- GeSbSe$_{2}$Br in R3m: r2SCAN+rVV10 low-frequency dielectric constant 35